PBE+D3(BJ) predicts that ScIn2P2Bi [P-6m2] has a formation energy from the elements of 0.13 eV/atom.
RPBE gives VNbO4 [I41md] (spins ferromagnetic) (remark: doubtful: it includes the strain energy of another functional's geometry) a formation energy from the elements of -2.35 eV/atom.
GGA-PBEsol predicts that In2AlGaS6 [P1] has a formation energy from the elements of -0.70 eV/atom.
r²SCAN predicts that Cd5ZnS5Se [P31m] has a formation energy from the elements of -0.83 eV/atom.
PET-OMat-S (machine-learned potential) predicts that KNaSi7 [P3m1] has a formation energy from the elements of 0.23 eV/atom.
GGA-PBEsol predicts that BaSrZr2O6 [Pmm2] (remark: doubtful: it includes the strain energy of another functional's geometry) has a formation energy from the elements of -3.39 eV/atom.
SevenNet-l3i5 (machine-learned potential) predicts that ScGe2TaO6 [Fm-3m] has a formation energy from the elements of -1.95 eV/atom.
GGA-PBE gives LaCo5P3 [Cmcm] a formation energy from the elements of -0.81 eV/atom.
r²SCAN gives InGaN2 [P4/mmm] a formation energy from the elements of 0.08 eV/atom.
r²SCAN gives LiGaIr4O8 [F-43m] (remark: doubtful: it includes the strain energy of another functional's geometry) a formation energy from the elements of -0.96 eV/atom.
SevenNet-0 (machine-learned potential) gives AuBiH4 [Cmmm] (remark: doubtful: it includes the strain energy of another functional's geometry) a formation energy from the elements of 0.39 eV/atom.
WC predicts that rock-salt HgS [Fm-3m] (remark: doubtful: it includes the strain energy of another functional's geometry) has a formation energy from the elements of -0.10 eV/atom. When HgS (α (cinnabar), P3121) is measured, the formation enthalpy is -58.2 kJ/mol (298 K).
PBE+U gives Fe3Ta4O13 [Cm] a formation energy from the elements of -2.68 eV/atom.
PBE+U predicts that Na2CaV2O7 [I4/mmm] has a formation energy from the elements of -2.40 eV/atom.
GGA-PBEsol predicts that Ti2MoPt [Fm-3m] has a formation energy from the elements of -0.67 eV/atom.
rev-vdW-DF2 gives Nb2RuPt [P4/mmm] a formation energy from the elements of -0.41 eV/atom.
GGA-PBE gives ZrMoC2 [R-3m] a formation energy from the elements of -0.47 eV/atom.
PET-OMat-S (machine-learned potential) predicts that Cr4GeS8 [F-43m] has a formation energy from the elements of -0.62 eV/atom.
r²SCAN predicts that CsNbO3 [Pm-3m] (remark: doubtful: it includes the strain energy of another functional's geometry) has a formation energy from the elements of -2.52 eV/atom.
PET-OMat-S (machine-learned potential) predicts that BeMg3Hg3S7 [R3m] has a formation energy from the elements of -0.74 eV/atom.
GGA-PBE gives double perovskite Ba2ScNbO6 a formation energy from the elements of -3.11 eV/atom.
GGA-PBE gives Nb4AsP3 [Fdd2] a formation energy from the elements of -0.93 eV/atom.
PBE+D3(BJ) predicts that Cu6SeS5 [P3m1] (remark: doubtful: it includes the strain energy of another functional's geometry) has a formation energy from the elements of -0.21 eV/atom.
TPSS predicts that ScPb2NbO6 [Amm2] has a formation energy from the elements of -2.31 eV/atom.
rSCAN predicts that Al2PAs [Cm] (remark: doubtful: it includes the strain energy of another functional's geometry) has a formation energy from the elements of -0.70 eV/atom.
GGA-PBE gives GaAlNSb [P3m1] a formation energy from the elements of -0.32 eV/atom.
MACE-MPA-0 (machine-learned potential) predicts that VSn2 [Fddd] has a formation energy from the elements of -0.06 eV/atom.
GGA-PBE predicts that HfZr2VN4 [Pmm2] (spins ferromagnetic) has a formation energy from the elements of -1.53 eV/atom.
r²SCAN predicts that RuWCN [P3m1] has a formation energy from the elements of 0.08 eV/atom.
r²SCAN gives Pb2NbTiO6 [P4/mmm] a formation energy from the elements of -2.37 eV/atom.
GGA-PBE gives Rb5LiS6 [Amm2] a formation energy from the elements of -0.86 eV/atom.
PW91 predicts that GeSi2O6 [C222] (remark: doubtful: it includes the strain energy of another functional's geometry) has a formation energy from the elements of -2.37 eV/atom.